a-Si₀.₅₈Ba₀.₂₆Zr₀.₁₆O₁.₇₄
functional: r2SCAN+rVV10
remark: a learned potential made the glass
density ρ: 3.76 g/cc

a-Zr₀.₇Si₀.₃Ox
functional: r2SCAN+rVV10
remark: a learned potential made the glass
density ρ: 4.505 g/cc
modulus of elasticity: 107.124 GPa
mean cationic coordination number ⟨CN⟩: 5.675
average bond length: 2.024 angstrom
ΔEf: -3.416 eV/atom

a-SnZnOx (Sn:Zn = 54:46)
functional: r2SCAN+rVV10
remark: a learned potential made the glass
density ρ: 6.28 g/cc

amorphous silicon aluminum oxynitride (Si₀.₆₉Al₀.₃₁O₀.₉₈₁N₀.₅₇₆)
functional: r2SCAN+rVV10
remark: a learned potential made the glass
density ρ: 2.820 g/cc
modulus of elasticity: 151.235 GPa
mean cationic coordination number ⟨CN⟩: 4.069
average bond length: 1.727 angstrom
ΔEf: -2.244 eV/atom